gallium aluminum nitride GaAl7N8 in #8, substitutional rhenium on the aluminum site, ordered alloy, Wyckoff position 4b, coordinated by 4 N at an average distance of 1.89 Å; DD-RSH-CAM; closest rhenium–nitrogen distance, charge state +4 1.80 angstrom; off-center displacement of Re (charge state +4) 0.02 angstrom; closest rhenium–nitrogen distance, charge state +3 1.85 angstrom; off-center displacement of Re (charge state +3) 0.05 angstrom; closest rhenium–nitrogen distance, charge state +2 1.90 angstrom; off-center displacement of Re (charge state +2) 0.09 angstrom
Sc substituting for one N atom in the outermost layer of the TiN(100) surface, structural relaxation displaces scandium from the site; r²SCAN+rVV10 on rescaled rev-vdW-DF2 geometries (remark: the same calculation in rev-vdW-DF2 missed its lab check on pure metals; magnetic, but relaxed without spin; metastable, as the impurity lies lower away from the site); substitutional formation energy of Sc on the N site relative to bulk Sc and NH3(g) − 3/2 H2 4.44 eV; energy change on moving the impurity to this site from an equivalent site 4.3 Å below the surface -6.16 eV
a single Mg adatom on Si(111), with one F on each top Si atom; DFT (PBEsol) (remark: the same calculation in r2SCAN+rVV10 missed its lab check on barriers; an idealized termination); adatom migration barrier for hopping in the most favourable direction 0.445 eV
a rearranged form of fluorinated hexagonal La2O3(0001), with F, after replacing 2.5 O per nm² by 2 F each, 1.20 nm² cell; r²SCAN+rVV10 (remark: a rebuilt layer, which a real surface needn't reach); modification-induced vacuum level shift, measured against the potential deep inside the slab 0.17 eV
interstitial H near the SiO2/4H-SiC interfaces on both polar faces (model 3), 1.7 Å into the 4H-SiC from interface 1, the Si face, (0001), of 4H-SiC against SiO2, bonded to 1 C at charge +1, bonded to 3 Si at charge -1; hybrid DFT (HSE06) (remark: one site in one model); integrated spin density in charge state 0 1 Bohr magnetons; shortest bond length of the H atom, to C, charge state 0 1.180 angstrom; IAO charge on the hydrogen atom (q = 0) 0.11 e; maximum Hirshfeld spin moment on a single atom (Si), charge state 0 0.33 Bohr magnetons
amorphous oxide with a metal composition of In:Ga:Zn = 1:1:4, Zn atom (bonded to 4 O; 3.61 Å from the defect) at interstitial H (charge -1; as a hydroxyl; nearest metals Zn at 2.4 Å, Ga at 2.6 Å, Zn at 2.6 Å, Ga at 2.7 Å and Zn at 2.8 Å); HSE06 on r²SCAN geometries (remark: such values missed their lab check; a learned potential made the glass; the structure isn't a minimum in HSE06; it may ionize in a larger cell; metals trap two of the electrons, and in HSE06 such forms are almost never as stable as charge +1; includes a lasting rearrangement of the glass); QCC C_Q for Zn-67 39.7 MHz
(Mg, Ti) co-doped layered hexagonal GaN with 16.7% Mg and 16.7% Ti on the cation sites, layers held flat, lattice-matched in plane to wurtzite (0001), biaxially strained by +2%, one SQS supercell (Ga32Mg8Ti8N48); HSE06 on r²SCAN+rVV10 geometries (remark: this method missed its lab check); computed band gap (counting any defect levels) 2.07 eV
zinc-blende cadmium monosulfide in #216, iron interstitial defect; r²SCAN with HSE06 band edges (remark: a lower state may be missing; such peaks were too low in GaN); emission peak energy for radiative hole capture in charge state +1 0.65 eV
Au(001)/BaTiO3(001)/SrRuO3(001) capacitor, listed top to bottom, with SrO-ended SrRuO3 and tetragonal P4mm BaTiO3, in short circuit, 17 cation layers ending in TiO2, cubic perovskite SrRuO3 and fcc Au coherently strained to the film, ideal abrupt interfaces, single-domain, P ↓ spontaneously reversed from P ↑; spin-polarized r²SCAN+rVV10 on geometries relaxed without spin (remark: the same calculation in HSE06 missed its lab check; sensitive to the k-mesh; a band edge is near the Fermi level in r2SCAN+rVV10, so carriers may spill into the film); electron injection barrier at the electrode from which the polarization points away 0.15 eV; Schottky barrier for electrons Φ_Bn (P toward the contact) 0.12 eV; Schottky barrier for holes Φ_Bp (P away from the contact) 2.07 eV; p-type Schottky barrier with polarisation pointing towards the interface 2.11 eV
rutile SnO2 in P42/mnm, N on O's site next to Zn on Sn's site, charge 0, spin 1/2, about C1 symmetry, nucleus: Sn with 5 O at 2.03 to 2.08 Å and 1 N at 2.17 Å, 2.17 Å from the atom with the most spin; PBEsol on HSE06 geometries (remark: the isotropic part lacks core polarization); ¹¹⁹Sn isotropic hyperfine parameter 233 MHz; axial component b of the tin-119 hyperfine tensor (A∥ = A_iso + 2b) 5.29 MHz
Al adatom at a close-packed W(110) step; r²SCAN+rVV10 (remark: the slab's magnetism may be an artefact); distance to the nearest W atom at the step's foot 2.61 angstrom; Bader partial charge at the base of the step 0.83 e; absolute Hirshfeld spin moment at the foot of the step 0.01 Bohr magnetons
intermetallic Al3Hf in #139, nitrogen-vacancy pair (N_i–V_Hf), tetragonal D0_22-ordered, space group I4/mmm (No. 139); DFT (PBEsol) (remark: not checked against measurements); ΔE_f relative to the most stable N site (Al-rich limit set by E_f = 0 for a native defect) 0.36 eV; ΔE_f relative to the most stable N site (Hf-rich limit set by E_f = 0 for a native defect) 2.57 eV; ΔE_f relative to the most stable N site (midpoint chemical potentials) 1.47 eV
tungsten monocarbide in #187, copper atoms randomly occupying tungsten lattice sites, concentration 24% on the tungsten sublattice, 11.8 per 100 sites overall; LDA on PBEsol geometries; g(E_F), electronic density of states per atom at the Fermi level 0.32 states/(eV atom)
anatase TiO2(001) with a terminal hydroxyl coverage of 4.7 OH/nm², reaction O-H* + Si2Cl6 → O-Si(SiCl3)Cl2* + HCl (first ligand exchange; SiCl3 = trichlorosilyl), slab model with a 1.28 nm² lateral cell; transition-state theory on rev-vdW-DF2//r²SCAN+rVV10 (remark: r2SCAN+rVV10 missed its lab check on barriers; other bonds change too; the saddle may be that of another motion); log10(k/s⁻¹) from an intermediate at 300 °C 8.9; log10(k/s⁻¹) from an intermediate at 400 °C 9.6
α-cristobalite SiO2(101) with a single-silanol density of 4.9 nm⁻², band of the skeletal bend at CH bonded to two C and Ru (mixed with the antisymmetric Ru-C stretch of CH bonded to two C and Ru; the lower in wavenumber of 2 such; 2 modes per cell) at the reacting site before the step O-Ru(C5H5)* + H2O + H2O → O-Ru(OH)* + CpH + H2O (earlier: RuCp2 binds at O-H and loses Cp as CpH), computational cell 1.6 nm² in area; r²SCAN+rVV10 (remark: not checked against measurements); IR intensity per cell from the dynamic dipole normal to the surface 1.7 km/mol
a Ga vacancy near the interface of HfO2 on GaN(0001), 3.5 Å into the GaN from interface 1, the Ga face, (0001), of GaN against HfO2, at a site bonded to 4 N; TASK (remark: one site in one model; a metastable level in HSE06; includes a wider rearrangement of the stack; a broken-symmetry spin state; the same calculation in HSE06 missed its lab check); trap energy E_T − E_V for the +1/0 transition, with respect to the GaN valence band 1.16 eV